{"compound": "an As dangling bond (backed by one Al, one Ga and one In) near the interface of Al2O3 on As-terminated In0.5Ga0.5As(001)", "system": "1.0 Å into the In0.5Ga0.5As from interface 2, the lower As-terminated (001) face of In0.5Ga0.5As against Al2O3, total charge 0, reaction: As-H → bare As + H in a nearby bond", "method": "r2SCAN", "remark": "one path at one site in one model; the bonds that change differ from those named; the products have a lower arrangement; not checked against measurements", "reverse energy barrier [eV]": 0.72, "energy difference between final and initial states, E_f − Ei [eV]": 0.63}
{"compound": "Si(100)-(2×1):H with one H per dimer atom", "system": "etch step (*Si)2(*SiH)SiF + HF(g) + H2O(g) → (*Si)(*SiH)SiF2 + *SiH + H2O(g) (HF breaking the Si-Si back bond, with H2O as the proton's relay; biaxially strained by -2%), simulation box with 1.14 nm² in-plane area", "method": "r²SCAN+rVV10", "remark": "this method missed its lab check on barriers; a higher saddle may lie on the way; the saddle covers only a later part of the step; the saddle covers only part of the step", "reverse activation barrier with respect to the adsorbed final state [eV]": 1.49}
{"compound": "a-HfO2/a-In2O3 interface with a nearby oxygen vacancy", "system": "0.6 Å into the amorphous In2O3 from interface 1, total charge +2, reaction: H in the O vacancy + H on a nearby anion → the vacancy + H2", "method": "HSE06", "remark": "one path at one site in one model; not checked against measurements", "reverse energy barrier [eV]": 0.21}
{"compound": "Si dangling bond with two N and one O back bonds near the Si(001)/Si4O5N2 interface", "system": "1.9 Å into the amorphous Si4O5N2 from interface 1, total charge 0, reaction: Si• + NH3 → Si-NH2 + H", "method": "RPBE", "remark": "one path at one site in one model; the bonds that change differ from those named; the released atom ends up bonded, not free; not checked against measurements", "reverse energy barrier [eV]": 0.90}